Relaxed structures from a DFT study of interstitial Cu at the P core of the perfect 60° dislocation in InP (F-43m)

They can include metastable forms and reference structures, such as a clean host or a free molecule. Learned potentials proposed many of the starting structures, and made any amorphous part.

The defect in the dipole's cell (CuIn288P288, charge -1), relaxed in r2SCAN:
577
Lattice="19.6787 -20.5315 -0.9592 23.5939 20.5315 0.4259 0 0 16.707" pbc="T T T"
P 23.928 -3.846 -0.065
In 19.064 -2.975 -0.069
In 26.342 -2.992 -0.058
P 16.719 -3.883 0.038
P 11.494 -0.745 0.024
P 21.712 -7.257 0.123
P 29.09 -7.188 0.138
In 24.12 -6.406 0.091
P 31.574 -3.565 0.093
P 21.506 -17.533 0.211
In 23.961 -16.655 0.201
P 24.134 -14.09 0.224
In 26.581 -13.254 0.23
P 26.642 -10.67 0.192
In 21.779 -9.817 0.2
In 29.079 -9.799 0.219
In 16.913 -6.424 0.205
In 31.518 -6.217 0.196
In 16.804 -16.682 0.27
P 16.949 -14.127 0.337
In 19.343 -13.242 0.262
P 19.378 -10.685 0.26
In 14.626 -9.858 0.396
P 14.557 -7.327 0.404
In 12.085 -3.215 0.397
In 34.196 -2.892 0.415
P 12.245 -10.715 0.533
In 9.821 -6.643 0.637
P 42.131 -0.464 0.586
In 37.465 0.437 0.617
P 35 -0.411 0.697
P 7.404 -7.34 0.762
P 9.794 -4.149 0.785
P 38 2.958 0.771
In 5.333 -2.944 0.917
In 33.446 4.064 0.942
In 35.857 7.299 0.89
P 33.44 6.572 1.002
P 5.968 -0.446 1.129
In 1.303 0.469 1.107
P 31.089 3.183 1.071
In 31.013 10.675 1.104
In 8.445 0.404 1.152
P 9.201 2.883 1.201
In 28.659 7.349 1.174
P 28.616 9.873 1.206
In 11.795 3.616 1.303
P 11.774 6.254 1.266
P 26.31 6.425 1.303
In 14.192 7.215 1.327
P 14.209 9.826 1.262
P 21.487 9.814 1.343
In 16.644 10.677 1.328
In 23.882 10.695 1.306
P 16.725 13.259 1.33
P 23.946 13.25 1.344
In 26.336 14.149 1.293
In 26.45 3.88 1.356
P 19.122 6.393 1.385
In 21.525 7.254 1.371
In 19.169 14.097 1.368
P 19.404 16.658 1.438
P 26.528 16.699 1.389
In 21.855 17.547 1.438
P 14.956 -0.538 1.5
P 16.875 2.958 1.452
P 24.11 2.959 1.469
In 19.281 3.831 1.476
In 17.309 0.414 1.623
P 22.165 -0.463 1.722
P 29.315 -0.42 1.713
In 24.532 0.426 1.711
P 20.282 -3.851 2.04
In 22.666 -2.99 2
In 31.419 0.852 2.022
P 27.672 -3.801 2.064
In 15.516 -3.006 2.104
In 30.121 -2.9 2.122
P 25.373 -7.243 2.191
In 20.493 -6.402 2.205
In 27.798 -6.377 2.209
Cu 11.342 -0.503 2.205
P 17.93 -17.572 2.349
In 20.347 -16.66 2.305
P 20.521 -14.101 2.345
In 22.938 -13.231 2.313
P 22.99 -10.666 2.289
P 30.279 -10.72 2.321
In 25.413 -9.817 2.274
P 18.112 -7.277 2.294
P 32.73 -7.16 2.309
In 15.806 -13.24 2.436
In 18.192 -9.825 2.353
P 15.81 -10.701 2.473
In 13.37 -6.498 2.508
In 35.201 -6.383 2.456
P 13.235 -3.97 2.508
P 35.394 -3.805 2.511
In 11.05 -9.916 2.638
In 37.905 -2.997 2.571
P 11.018 -7.405 2.71
P 38.559 -0.486 2.699
In 41.005 0.43 2.68
In 34.047 0.681 2.825
In 6.271 -6.461 2.869
In 8.742 -3.242 2.906
In 36.947 3.919 2.872
P 6.341 -3.924 2.99
P 34.554 3.165 3.008
P 37.012 6.447 2.963
In 32.258 7.373 3.107
P 2.433 -0.425 3.194
In 4.891 0.476 3.237
In 29.916 4.047 3.171
P 29.868 6.557 3.25
P 32.219 9.887 3.177
P 9.369 -0.763 3.307
P 5.467 2.999 3.25
In 7.975 3.805 3.277
P 8.103 6.386 3.284
In 10.569 7.195 3.339
In 27.44 10.72 3.307
In 13.008 10.751 3.335
P 13.162 2.867 3.42
P 27.644 3.015 3.45
P 15.461 6.38 3.431
In 25.113 7.282 3.396
P 17.865 9.816 3.422
P 25.064 9.831 3.388
In 20.284 10.671 3.433
P 27.47 13.257 3.37
In 22.777 14.116 3.442
In 13.673 0.327 3.511
In 15.586 3.803 3.512
In 22.904 3.841 3.547
P 22.737 6.395 3.462
In 17.884 7.243 3.465
P 20.363 13.235 3.453
P 23.008 16.672 3.519
In 25.423 17.591 3.494
P 20.524 2.967 3.584
P 18.55 -0.458 3.763
P 25.76 -0.47 3.833
In 20.927 0.426 3.777
In 28.08 0.502 3.765
P 23.928 -3.846 4.113
In 19.061 -2.975 4.109
In 26.343 -2.992 4.119
P 16.715 -3.881 4.211
P 21.713 -7.256 4.3
P 29.09 -7.187 4.315
In 24.12 -6.406 4.268
P 31.574 -3.565 4.27
P 21.508 -17.533 4.388
In 16.804 -16.681 4.447
In 23.962 -16.653 4.383
P 24.134 -14.089 4.401
In 26.581 -13.253 4.409
In 19.344 -13.241 4.439
P 19.379 -10.685 4.437
P 26.642 -10.669 4.37
In 21.78 -9.817 4.377
In 29.078 -9.798 4.397
In 16.913 -6.423 4.382
In 31.518 -6.216 4.373
P 11.398 -0.637 4.436
P 16.95 -14.127 4.514
In 14.626 -9.856 4.572
P 14.557 -7.325 4.584
In 12.057 -3.119 4.615
In 34.195 -2.89 4.593
P 12.245 -10.714 4.711
In 9.825 -6.632 4.818
P 42.131 -0.464 4.762
In 37.465 0.438 4.794
P 7.408 -7.334 4.94
P 35 -0.41 4.874
P 38 2.959 4.948
P 9.795 -4.138 4.974
In 5.351 -2.932 5.108
In 33.446 4.064 5.119
In 35.857 7.3 5.066
P 31.09 3.183 5.247
P 33.44 6.572 5.179
P 6.037 -0.441 5.319
In 1.303 0.469 5.285
In 31.015 10.68 5.282
In 8.541 0.448 5.407
P 9.216 2.928 5.375
P 11.777 6.266 5.442
In 28.66 7.351 5.352
P 14.211 9.829 5.439
P 28.618 9.876 5.383
In 11.809 3.632 5.484
In 26.45 3.881 5.533
P 26.311 6.426 5.48
In 14.195 7.219 5.505
In 21.523 7.253 5.548
P 21.487 9.814 5.52
In 16.646 10.678 5.506
In 23.883 10.696 5.484
P 16.726 13.26 5.507
P 23.949 13.252 5.522
In 19.17 14.097 5.545
In 26.341 14.153 5.473
P 16.87 2.959 5.632
P 24.111 2.96 5.647
P 19.121 6.391 5.563
P 19.404 16.659 5.615
P 26.543 16.703 5.57
In 21.856 17.547 5.615
P 14.923 -0.548 5.684
In 19.279 3.828 5.655
In 17.281 0.415 5.807
P 22.164 -0.463 5.899
P 29.315 -0.42 5.89
In 24.531 0.426 5.888
P 20.28 -3.851 6.216
P 27.673 -3.801 6.242
In 22.665 -2.99 6.176
In 31.42 0.852 6.197
In 15.504 -3.022 6.28
In 30.121 -2.9 6.298
P 25.374 -7.243 6.368
In 20.492 -6.402 6.382
In 27.799 -6.377 6.386
P 17.931 -17.572 6.525
In 20.347 -16.66 6.482
P 20.521 -14.102 6.522
In 22.938 -13.231 6.491
P 22.991 -10.666 6.466
P 30.279 -10.718 6.499
In 18.191 -9.824 6.529
In 25.414 -9.817 6.451
P 18.112 -7.276 6.471
P 32.73 -7.159 6.485
In 15.805 -13.239 6.612
P 15.809 -10.7 6.649
In 35.201 -6.382 6.633
In 13.363 -6.491 6.683
P 13.221 -3.966 6.686
P 35.395 -3.805 6.687
In 37.906 -2.997 6.748
In 11.05 -9.915 6.816
P 11.016 -7.406 6.889
P 38.559 -0.486 6.875
In 41.006 0.429 6.856
In 6.282 -6.444 7.048
In 34.046 0.682 7.002
In 36.947 3.919 7.049
In 8.767 -3.178 7.096
P 37.012 6.447 7.14
P 6.37 -3.908 7.174
P 34.554 3.166 7.185
In 29.916 4.046 7.348
In 32.258 7.373 7.283
P 2.441 -0.426 7.366
In 4.904 0.468 7.406
P 5.472 2.995 7.427
P 29.868 6.556 7.427
P 32.219 9.887 7.354
P 9.522 -0.738 7.473
In 7.98 3.809 7.468
P 8.104 6.389 7.463
In 10.571 7.197 7.519
In 27.444 10.726 7.484
In 13.008 10.752 7.513
P 27.48 13.264 7.548
P 13.15 2.851 7.588
P 27.644 3.015 7.626
P 15.457 6.371 7.609
P 22.738 6.396 7.639
In 17.879 7.238 7.642
In 25.114 7.284 7.573
P 17.864 9.812 7.599
P 25.068 9.833 7.565
In 20.282 10.669 7.61
P 20.363 13.234 7.63
In 22.777 14.116 7.619
In 13.568 0.281 7.658
In 15.569 3.789 7.69
In 22.903 3.841 7.724
P 23.01 16.672 7.695
In 25.426 17.591 7.67
P 20.523 2.967 7.761
P 18.541 -0.458 7.939
In 28.079 0.502 7.942
P 25.76 -0.47 8.009
In 20.919 0.425 7.952
P 23.928 -3.846 8.289
In 19.055 -2.975 8.283
In 26.342 -2.992 8.295
In 24.12 -6.406 8.444
P 16.711 -3.881 8.389
P 31.574 -3.565 8.447
P 26.642 -10.669 8.548
P 21.713 -7.256 8.476
P 29.09 -7.187 8.492
In 31.518 -6.217 8.55
P 21.509 -17.533 8.564
In 16.804 -16.683 8.622
In 23.965 -16.656 8.558
P 24.135 -14.09 8.578
In 26.582 -13.253 8.588
In 19.344 -13.241 8.615
P 19.379 -10.685 8.613
In 21.779 -9.816 8.553
In 29.079 -9.798 8.575
In 16.911 -6.421 8.559
P 11.422 -0.638 8.598
P 16.95 -14.129 8.688
In 14.624 -9.854 8.747
P 14.555 -7.323 8.756
In 12.062 -3.09 8.799
In 34.196 -2.892 8.769
P 12.245 -10.714 8.888
P 42.134 -0.464 8.937
In 9.824 -6.62 8.994
P 34.999 -0.412 9.05
In 37.464 0.437 8.97
P 7.41 -7.332 9.117
P 38 2.958 9.124
P 9.804 -4.131 9.151
In 35.857 7.3 9.243
In 5.349 -2.932 9.283
In 33.446 4.065 9.295
P 31.089 3.183 9.424
P 33.44 6.572 9.356
P 6.033 -0.447 9.496
In 8.558 0.393 9.529
In 1.308 0.468 9.458
In 28.66 7.352 9.528
In 31.015 10.683 9.459
P 9.211 2.899 9.552
In 11.794 3.617 9.649
P 11.775 6.258 9.618
P 14.21 9.826 9.615
P 28.619 9.877 9.56
In 26.341 14.152 9.649
In 26.45 3.881 9.71
P 19.12 6.39 9.739
P 26.311 6.427 9.657
In 14.191 7.214 9.681
In 21.522 7.253 9.725
P 21.487 9.814 9.697
In 16.645 10.676 9.682
In 23.883 10.695 9.66
P 16.726 13.259 9.684
P 23.95 13.251 9.698
In 19.169 14.097 9.722
P 26.542 16.701 9.746
P 14.927 -0.551 9.844
P 16.867 2.957 9.807
P 24.111 2.96 9.824
In 19.274 3.827 9.831
P 19.405 16.658 9.791
In 21.856 17.548 9.791
In 17.272 0.411 9.988
P 22.162 -0.463 10.073
P 29.315 -0.42 10.065
In 24.529 0.426 10.063
P 20.28 -3.851 10.39
P 27.672 -3.801 10.418
In 22.664 -2.99 10.352
In 31.419 0.853 10.375
P 25.373 -7.243 10.545
In 15.506 -3.007 10.46
In 30.121 -2.9 10.475
P 22.99 -10.666 10.643
In 25.414 -9.817 10.629
P 18.112 -7.277 10.646
In 20.492 -6.402 10.557
In 27.798 -6.377 10.563
P 17.93 -17.572 10.702
In 20.346 -16.66 10.657
P 20.52 -14.101 10.698
In 22.938 -13.231 10.666
P 30.279 -10.722 10.676
In 18.192 -9.825 10.705
P 32.729 -7.161 10.662
In 15.806 -13.243 10.787
P 15.811 -10.705 10.82
In 35.2 -6.383 10.81
In 13.363 -6.49 10.856
P 13.228 -3.969 10.858
P 35.393 -3.806 10.864
In 37.904 -2.998 10.923
In 11.049 -9.913 10.992
In 41.003 0.43 11.029
P 11.015 -7.404 11.063
P 38.557 -0.486 11.051
In 6.283 -6.442 11.223
In 34.046 0.681 11.179
In 36.947 3.918 11.225
P 6.374 -3.907 11.349
In 8.772 -3.175 11.268
P 37.012 6.445 11.316
P 34.554 3.165 11.361
P 2.438 -0.427 11.543
In 29.916 4.047 11.525
In 32.258 7.373 11.46
P 32.219 9.886 11.53
P 9.531 -0.737 11.641
In 4.902 0.467 11.575
P 5.47 2.993 11.603
In 7.982 3.797 11.635
P 8.104 6.38 11.639
P 29.868 6.557 11.603
In 10.57 7.191 11.693
In 25.114 7.284 11.749
P 25.068 9.834 11.741
In 13.007 10.75 11.688
In 27.444 10.726 11.661
P 27.481 13.264 11.724
In 13.559 0.269 11.806
P 13.146 2.843 11.756
P 27.644 3.015 11.803
P 15.456 6.368 11.784
P 22.738 6.396 11.815
In 17.878 7.236 11.819
P 17.863 9.811 11.775
In 20.282 10.668 11.786
P 20.363 13.233 11.806
In 22.776 14.115 11.794
In 25.424 17.591 11.845
P 20.523 2.967 11.936
In 15.564 3.785 11.863
In 22.903 3.842 11.9
P 23.009 16.671 11.871
P 18.55 -0.46 12.111
In 20.924 0.426 12.128
In 28.08 0.501 12.118
P 25.761 -0.47 12.184
P 23.927 -3.846 12.465
In 19.059 -2.976 12.459
In 26.342 -2.992 12.472
In 24.119 -6.406 12.621
P 16.716 -3.882 12.564
P 31.574 -3.566 12.624
P 21.506 -17.533 12.739
In 23.962 -16.654 12.73
P 26.642 -10.672 12.724
In 21.779 -9.816 12.73
P 21.712 -7.256 12.652
P 29.089 -7.189 12.669
In 16.914 -6.422 12.734
In 31.517 -6.218 12.727
In 16.804 -16.682 12.8
P 24.134 -14.089 12.754
In 26.582 -13.257 12.762
In 19.343 -13.241 12.792
P 19.378 -10.685 12.79
In 29.078 -9.8 12.751
P 11.424 -0.643 12.78
P 16.95 -14.127 12.867
In 14.628 -9.866 12.919
P 14.562 -7.338 12.92
In 34.195 -2.891 12.946
In 12.067 -3.095 12.962
P 12.245 -10.717 13.062
P 42.126 -0.465 13.112
In 37.465 0.437 13.147
In 9.825 -6.622 13.17
P 35 -0.411 13.227
P 7.41 -7.333 13.293
P 9.808 -4.132 13.325
P 38 2.959 13.301
In 35.857 7.298 13.419
In 5.345 -2.933 13.452
In 33.446 4.063 13.472
P 33.439 6.57 13.532
In 1.296 0.469 13.628
P 31.089 3.181 13.6
In 31.015 10.681 13.634
P 6.025 -0.448 13.67
In 8.549 0.389 13.68
P 9.208 2.893 13.729
In 28.66 7.352 13.705
P 28.619 9.877 13.736
In 11.791 3.609 13.813
P 11.775 6.252 13.794
P 26.311 6.427 13.833
P 14.209 9.825 13.792
In 23.882 10.695 13.836
In 26.34 14.151 13.824
In 26.45 3.882 13.886
P 19.119 6.389 13.916
In 14.191 7.213 13.854
In 21.522 7.252 13.901
P 21.487 9.813 13.873
In 16.644 10.676 13.858
P 16.724 13.258 13.86
P 23.949 13.251 13.875
In 19.168 14.096 13.897
P 26.539 16.7 13.921
P 14.933 -0.557 14.016
P 16.867 2.953 13.981
P 24.111 2.96 13.999
In 19.274 3.826 14.006
P 19.402 16.658 13.967
In 21.852 17.547 13.965
P 22.168 -0.463 14.248
P 29.315 -0.42 14.243
In 17.28 0.406 14.156
In 24.533 0.426 14.239
In 22.665 -2.99 14.529
P 20.281 -3.851 14.568
P 27.672 -3.801 14.595
In 15.521 -3.007 14.639
In 31.42 0.85 14.551
P 25.373 -7.243 14.721
In 20.492 -6.402 14.735
In 27.798 -6.377 14.739
In 30.121 -2.9 14.652
In 20.346 -16.661 14.834
In 22.937 -13.231 14.843
P 22.99 -10.666 14.82
In 25.413 -9.817 14.804
P 18.112 -7.277 14.823
P 32.729 -7.161 14.839
P 17.93 -17.572 14.879
P 20.52 -14.102 14.875
P 30.278 -10.725 14.852
In 18.191 -9.825 14.882
In 15.805 -13.24 14.966
P 15.809 -10.701 15.002
In 13.374 -6.526 15.021
In 35.201 -6.384 14.987
P 13.252 -4.007 14.999
P 35.394 -3.806 15.041
In 37.905 -2.998 15.101
In 11.048 -9.921 15.167
P 11.016 -7.412 15.237
P 38.559 -0.486 15.229
In 41.006 0.429 15.21
In 6.28 -6.448 15.398
In 8.764 -3.189 15.434
In 34.047 0.681 15.356
In 36.947 3.918 15.402
P 6.365 -3.911 15.522
P 34.554 3.165 15.539
P 37.012 6.446 15.493
In 32.257 7.37 15.636
P 2.42 -0.426 15.715
In 4.872 0.476 15.731
In 29.916 4.045 15.701
P 32.217 9.883 15.706
P 9.473 -0.731 15.83
P 5.466 2.995 15.778
In 7.98 3.796 15.809
P 8.103 6.378 15.816
P 29.867 6.554 15.78
In 27.443 10.725 15.837
P 13.151 2.869 15.942
In 10.569 7.188 15.867
In 25.115 7.284 15.926
P 25.067 9.833 15.918
In 13.007 10.749 15.865
P 27.478 13.263 15.9
In 13.68 0.343 16.009
P 27.644 3.014 15.979
In 15.582 3.799 16.041
P 15.458 6.376 15.961
P 22.738 6.397 15.992
In 17.882 7.24 15.995
P 17.863 9.813 15.952
In 20.282 10.669 15.963
P 20.361 13.234 15.983
In 22.774 14.115 15.97
P 23.003 16.671 16.047
In 25.417 17.589 16.017
P 20.525 2.968 16.112
In 22.905 3.842 16.076
P 18.561 -0.46 16.282
In 20.933 0.427 16.303
In 28.079 0.501 16.295
P 25.76 -0.47 16.362
